At the r²SCAN on r²SCAN+rVV10 geometries level, the reaction Si-O + HCl → Si-Cl + H-O of one molecule with one Si-O bond in amorphous SiOₓ with x = 1.75 (modelled as Si40O70) (at one 1.65 Å bond picked for a low transition state, with the attacked Si bonded to 3 O and 1 Si, and the leaving O to 2 Si at an angle of 135° to the bond) (remark: not checked against measurements; the glass is a bond-switching model) shows an energy of the unreacted molecule adjacent to the bond vs. the isolated molecule and guest-free glass of -0.05 eV.
At the PBE0-D3(BJ) on r²SCAN+rVV10 geometries level, the reaction Si-H + CH3OH → Si-OCH3 + H2 of one molecule with one Si-H bond in a-Si:H with 10 at.% H (H₁₂Si₁₀₈ model) (at a representative 1.49 Å bond whose attacked Si binds 1 H and 3 Si and whose leaving H binds 1 Si) (remark: not checked against measurements; a learned potential made the glass; some cells of the glass have a lower form) shows an energy of the unreacted molecule adjacent to the bond vs. the isolated molecule and guest-free glass of -0.56 eV.
According to r²SCAN on r²SCAN+rVV10 geometries, the reaction Si-CH3 + HBr → Si-Br + CH4 of one molecule with one Si-CH3 bond in hydrogenated amorphous SiC with 42 atomic percent hydrogen (simulated as Si₄₀C₄₄H₆₀) (at a representative 1.89 Å Si–C bond, with the attacked Si coordinated by 4 C, and the leaving C by 3 H and 1 Si at 111°, 111° and 112° to that bond) (remark: not checked against measurements; the glass is a bond-switching model) has an energy of the unreacted molecule adjacent to the bond vs. the isolated molecule and guest-free glass of 1.16 eV.
According to PBE0-D3(BJ) on r²SCAN+rVV10 geometries, the reaction Si-N + CH3OH → Si-OCH3 + H-N of one molecule with one Si-N bond in a-SiOCN (11 at.% H, Si₄₀O₄₀N₁₈C₁₀H₁₄ supercell) (for one 1.72 Å bond between the attacked Si (bound to 1 O, 3 N) and the leaving N (bound to 1 H, 2 Si, at 116° and 116° to the bond), selected for a low-energy transition state) (remark: not checked against measurements; the glass is a bond-switching model) has an energy of the unreacted molecule adjacent to the bond vs. the isolated molecule and guest-free glass of -0.99 eV.
According to PBE0-D3(BJ) on r²SCAN+rVV10 geometries, the reaction P-O + HBr → P-Br + H-O of one molecule with one P-O bond in borophosphosilicate glass with a 3:2:14 molar ratio of boron to phosphorus to silicon (model composition Si₂₈B₆P₄O₇₅) (scissile bond 1.56 Å, one site picked for a low-lying TS, P reaction center bound to 4 O, departing O bound to 1 B and 1 P at 110° from the scissile bond) (remark: not checked against measurements; the glass is a bond-switching model; other bonds change too; the molecule is no longer intact at the start; includes a lasting rearrangement of the glass) has an energy of the unreacted molecule adjacent to the bond vs. the isolated molecule and guest-free glass of -0.37 eV.
According to r²SCAN+rVV10, the reaction Si-OH + HBr → Si-Br + H2O of one molecule with one Si-OH bond in amorphous SiO2 with one OH group to six Si (modelled as Si36O75H6) (at one 1.61 Å bond picked as typical, with the attacked Si bonded to 4 O, and the leaving O to 1 H and 1 Si at an angle of 121° to the bond) (remark: not checked against measurements; the glass is a bond-switching model; includes a lasting rearrangement of the glass) has an energy of the unreacted molecule adjacent to the bond vs. the isolated molecule and guest-free glass of -0.44 eV.
At the rev-vdW-DF2 on r²SCAN+rVV10 geometries level, the reaction Sr-O + H2 → Sr-H + H-O of one molecule with one Sr-O bond in SrTiO₃ in the amorphous state (at a representative 2.36 Å Sr–O bond, with the attacked Sr coordinated by 8 O, and the leaving O by 1 Ti and 3 Sr at 102°, 110° and 118° to that bond) (remark: not checked against measurements; a learned potential made the glass; the search is unsure in glasses with a metal) shows an energy of the unreacted molecule adjacent to the bond vs. the isolated molecule and guest-free glass of 0.16 eV.
At the PBE0-D3(BJ) on r²SCAN+rVV10 geometries level, the reaction Si-O + NH3 → Si-NH2 + H-O of one molecule with one Si-O bond in reduced-density amorphous SiO₂ (one bond selected for low TS and product energies, r = 1.63 Å, CN(attacked Si) = 4 O, CN(leaving O) = 2 Si, angle at the leaving atom 160°) (remark: not checked against measurements; the glass is a bond-switching model) shows an energy of the unreacted molecule adjacent to the bond vs. the isolated molecule and guest-free glass of -0.85 eV.
At the r²SCAN on r²SCAN+rVV10 geometries level, the reaction Si-N + HBr → Si-Br + H-N of one molecule with one Si-N bond in silicon-rich hydrogenated amorphous silicon nitride (SiN:H) with 13% H (modelled as Si52N56H16) (at one 1.74 Å bond picked for a low transition state and for a low product, with the attacked Si bonded to 2 N and 2 Si, and the leaving N to 1 H and 2 Si at angles of 113° and 138° to the bond) (remark: not checked against measurements; the glass is a bond-switching model) shows an energy of the unreacted molecule adjacent to the bond vs. the isolated molecule and guest-free glass of 0.02 eV.
At the r²SCAN on r²SCAN+rVV10 geometries level, the reaction Si-O + CH3OH → Si-OCH3 + H-O of one molecule with one Si-O bond in porous organosilicate glass (SiCOH) with a CH3:Si ratio of 2:3 (Si₂₇C₁₈O₄₅H₅₄ model) (a single typical 1.61 Å bond between the attacked Si (bound to 4 O) and the leaving O (bound to 2 Si, bond angle 143°)) (remark: not checked against measurements; the glass is a bond-switching model) shows an energy of the unreacted molecule adjacent to the bond vs. the isolated molecule and guest-free glass of -0.28 eV.
According to rev-vdW-DF2 on r²SCAN+rVV10 geometries, the reaction Ca-O + H2 → Ca-H + H-O of one molecule with one Ca-O bond in CaMgSi₂O₆ in the amorphous state (one 2.31 Å bond, chosen for its low-lying saddle point, between the attacked Ca (bonded to 6 O) and the leaving O (bonded to 1 Si and 2 Ca, at 108° and 132° to the bond)) (remark: not checked against measurements; a learned potential made the glass; the search is unsure in glasses with a metal) has an energy of the unreacted molecule adjacent to the bond vs. the isolated molecule and guest-free glass of 0.05 eV.
At the r²SCAN+rVV10 level, the reaction In-O + NH3 → In-NH2 + H-O of one molecule with one In-O bond in In₂O₃ in the amorphous state (single representative site, r(In–O) = 2.24 Å, 6 O on the attacked In, 4 In on the leaving O, angles to the bond 99°/100°/103°) (remark: not checked against measurements; a learned potential made the glass; other bonds change too; the search is unsure in glasses with a metal; includes a lasting rearrangement of the glass) shows an energy of the unreacted molecule adjacent to the bond vs. the isolated molecule and guest-free glass of 1.90 eV.